Simulation summary

We ran PBEsol+SOC on the (101) facet of iron cobalt boride (Fe2CoB2) (space group #127) (3.8 Å film) and found that its work function Φ is 4.71 eV.
We ran GGA-PBEsol on the (311) facet of Mo-Cr compound MoCr (space group #227) (3.6 Å film) (remark: doubtful) and found that its work function Φ is 4.29 eV.
When a (100) thin film of rhodium palladium arsenide (RhPdAs) (about 8 Å thick (on the ordered crystal's own axes), with Co for the outermost Rh) is calculated with HSE (remark: doubtful), the work function Φ is 4.58 eV.
When the (100) facet of Fe-Ir-Rh compound Fe2IrRh6 (space group #12) (12.4 Å film) is calculated with HSEsol (remark: doubtful), the work function Φ is 5.00 eV.
When the (100) facet of indium gallium telluride (In2GaTe3) (space group #12) (12.8 Å film) is calculated with LDA, the work function Φ is 4.57 eV.
When a (0001) thin film of Fe-Co compound Fe2Co3 (about 10 Å thick ({111} on the underlying cubic axes), with Ru for the outermost Fe) is calculated with r²SCAN (remark: doubtful), the work function Φ is 5.37 eV.
When a (0001) thin film of Fe (about 8 Å thick, with Ni for the outermost Fe) is calculated with AM05, the work function Φ is 4.62 eV.
When the (100) facet of hafnium molybdenum germanide (HfMoGe) (space group #62) (7.0 Å film) is calculated with HSE, the work function Φ is 2.98 eV.
We ran HSEsol on the (11-20) surface of Nb4InC2Se (space group P-6m2) (6.5 Å film) and found that its work function Φ is 3.95 eV.
We ran GGA-PBEsol on the (001) facet of vanadium cobalt arsenide (VCoAs) (space group #62) (10.3 Å film) and found that its work function Φ is 4.31 eV.
We ran r2SCAN+rVV10 on the (010) facet of magnesium copper nickel germanide (Mg2CuNiGe2) (space group #72) (18.5 Å film) and found that its work function Φ is 3.81 eV.
When the (110) facet of Zn-In-Sn compound ZnInSn (space group #216) (4.6 Å film) is calculated with GGA-PBEsol, the work function Φ is 4.18 eV.